Task: estimate the r2SCAN result for ZrNiAs2 in I-42d.
Answer: formation energy -0.53 eV per atom

Task: estimate the r2SCAN+U result for orthorhombic Ba2 Bi1 Co1 O5 in Pbcm.
Answer: largest atomic moment 2.74 μB, magnetisation 0.00 T and lead of parallel spins over the best other order -11 meV per magnetic atom

Q: What does HSE06 give for ClF·HF in P21?
A: The calculated least direct gap is 4.71 eV.

Task: estimate the Slack's formula on r2SCAN's elastic constants result for monoclinic B5 C2 in P2_1/c.
Answer: lattice thermal conductivity at 300 K by Slack's formula 101.6 W/(m K)

Q: What does r2SCAN give for tetragonal La2 O5 Sr1 Zn1 in P4/mmm?
A: The magnetic moment is 0.00 μB per atom.

Q: What does r2SCAN+rVV10 give for trigonal Ge5 Te3 in P-3m1?
A: The density is 5.75 g/cm³, the energy above competing phases is 14 meV/atom, the cohesive energy is 3.51 eV/atom and the states at Fermi level is 0.09 per eV per atom.

Q: What does r2SCAN+rVV10 give for tetragonal Co1 Te4 Zn3 in P-4m2?
A: The density is 5.77 g/cm³ and the cohesive energy is 2.89 eV/atom.

Q: What does r2SCAN+rVV10 give for hexagonal Mo1 Pt1 S4 in P6_3/mmc?
A: The magnetic moment is 0.00 μB per atom.

Q: What does r2SCAN+rVV10 give for orthorhombic Be1 Cd2 Hg1 Te4 in Pmn2_1?
A: The formation energy is -0.40 eV per atom.

Q: What does r2SCAN+rVV10 give for monoclinic Fe1 Te4 in P2_1/c (NM calculation)?
A: The volume is 25.8 Å³ per atom.

Task: estimate the r2SCAN result for rhombohedral ordered Sr0.5Ca0.5S in R-3m.
Answer: bulk modulus 57 GPa

Task: estimate the r2SCAN+rVV10 result for hexagonal Nb3 S4 in P6_3mc.
Answer: bulk modulus 109 GPa